First-principles data

DD-PBE0 on HSE06 geometries predicts that aluminum at the silicon position in zirconium silicate (ZrSiO4) in No. 141 (q = 0, S = 1/2, approximate Cs symmetry) (remark: a lower, rearranged state exists) has a N↑ − N↓ summed over all Al atoms of -0.01 electrons, a N↑ − N↓ summed over all O atoms of 1.03 electrons, a N↑ − N↓ summed over all Si atoms of 0.00 electrons and a N↑ − N↓ summed over all Zr atoms of -0.02 electrons. ωB97M-V/SMD//B3LYP-D4 predicts that the fourth transition state in the aqueous cleavage of the B-N bond of B(NH2)2-NHB(NH2)2 (a cluster model of boron nitride) by water (3 further explicit waters, in pure water, associative path; at this point: B-N breaks) has a Wiberg bond order (WBO) of the boron–nitrogen bond to the leaving group of 0.28, an IAO-derived charge of the boron center of 0.81 e and a net atomic charge of the leaving N from IAO population analysis of -0.78 e. HSE06 ΔSCF on HSE06+D3(BJ) geometries gives an Al atom (bonded to 4 O at 1.71 to 1.86 Å; 1.7 Å from the defect's centre; 1.9 Å into the amorphous Al2O3 from the interface) at an O dangling bond (backed by two Al) (charge -1; 1.6 Å into the amorphous Al2O3 from the interface) in a stack of Al2O3 (amorphous) on MoS2 (monolayer) (remark: atoms' shifts narrowly missed their lab check; one small model of the interface; the frozen core made Al's shifts 12% off in test molecules) an Al 2p BE shift vs. the same atom without the defect of -1.47 eV. LDA on r²SCAN+rVV10 geometries predicts that an isolated slab with 6 metal-atom layers built from bulk antipolar Pbca Hf0.5Zr0.5O2 in the (001) orientation (indexed on a 10.0 × 5.2 × 5.1 Å cell, Hf and Zr in alternate planes, bare, doped with 1 Si for Hf per 53 Å² cell, dopants in the second cation layer) (remark: not checked against measurements) has a dissolution energy of SiO2 (α-cristobalite) with formation of monoclinic HfO2 of 0.704 eV per Si and a dopant-induced shift in the vacuum-level step ΔE_vac (dopant side minus far side) of 0.91 eV.